r2SCAN-L run on HfCuIn [P-62m] finished: mean atomic volume = 18.2 Å^3/atom
PET-OMat-S (machine-learned potential) run on Zr2PdSi2 [Immm] (remark: without LO-TO splitting) finished: highest Γ-point phonon frequency = 414 cm^-1
GGA-PBEsol run on Ga5NSb4 [Imm2] finished: computed E_g = 0.00 eV
AM05 run on Ti3Mg5 [Pmmm] (remark: doubtful: it includes the strain energy of another functional's geometry) finished: formation energy = 0.19 eV/atom
SevenNet-0 (machine-learned potential) run on FeAu5Ag2 [I4/mmm] finished: min. optical phonon freq. at Γ (imag. as negative) = -62.72 cm^-1
r²SCAN run on Ir7Ge2Si2 [P3m1] finished: mean atomic volume = 15.2 Å^3/atom
HSE run on Sn [R-3m] finished: D(E) averaged from about 0.2 eV below to about 0.2 eV above E_F = 0.507 states/eV per atom, average electron speed at the Fermi level = 13.49 10⁵ m/s
r²SCAN run on La2Cu2AlGa5 [Amm2], +2.4% uniaxial strain along [001] finished: mean atomic volume = 19.3 Å^3/atom